- ZrWZn6 (P4/mmm): PET-OMat-S (machine-learned potential) elastic stiffness coefficient c44 85.12 GPa
- TlGaBi2 (P3m1): PET-OMat-S (machine-learned potential) elastic stiffness coefficient c44 11.34 GPa, polycrystalline Poisson's ratio ν (Hill average) 0.309, longitudinal wave velocity of the polycrystalline aggregate 2.513 km s⁻¹, polycrystalline transverse sound velocity 1.320 km s⁻¹, elastic Debye temperature θD 130.3 K
- trigonal Ga3NPAs (P3m1), keeping the Al3NPAs lattice: PET-OMAD-S (machine-learned potential) elastic stiffness coefficient c44 38.50 GPa, polycrystalline Poisson's ratio ν (Hill average) 0.303, longitudinal wave velocity of the polycrystalline aggregate 5.412 km s⁻¹, polycrystalline transverse sound velocity 2.874 km s⁻¹, elastic Debye temperature θD 368.2 K
- tetragonal Ni2NCl (P42): SevenNet-l3i5 (machine-learned potential) elastic stiffness coefficient c44 18.14 GPa
- hexagonal VHf6SiC4 (P-6m2): PET-OMat-S (machine-learned potential) elastic stiffness coefficient c44 104.9 GPa, polycrystalline Poisson's ratio ν (Hill average) 0.232, longitudinal wave velocity of the polycrystalline aggregate 5.162 km s⁻¹, polycrystalline transverse sound velocity 3.049 km s⁻¹, elastic Debye temperature θD 409.9 K
- cubic B4N3P (P-43m): DFT (r2SCAN) elastic stiffness coefficient c44 309.5 GPa, polycrystalline Poisson's ratio ν (Hill average) 0.140, Vickers hardness predicted by an empirical model 41.52 GPa, longitudinal wave velocity of the polycrystalline aggregate 14.13 km s⁻¹, polycrystalline transverse sound velocity 9.142 km s⁻¹, elastic Debye temperature θD 1537 K
- MoSeTe (R3m): SevenNet-0+D3(BJ) (machine-learned potential) elastic stiffness coefficient c44 10.34 GPa, polycrystalline Poisson's ratio ν (Hill average) 0.344
- cubic gold (Fm-3m): LAK elastic stiffness coefficient c44 15.98 GPa, polycrystalline Poisson's ratio ν (Hill average) 0.444, longitudinal wave velocity of the polycrystalline aggregate 2.613 km s⁻¹, polycrystalline transverse sound velocity 0.832 km s⁻¹, elastic Debye temperature θD 105.2 K; vs experiment: C44 = 42 GPa (cubic, single crystal, 296.5 K), Poisson's ratio = 0.422 (polycrystal, 291 K, worked), longitudinal speed of sound = 3240 m/s (293 K, hard drawn), transverse speed of sound = 1.2 km/s (approximate), Debye temperature = 165 K (fcc)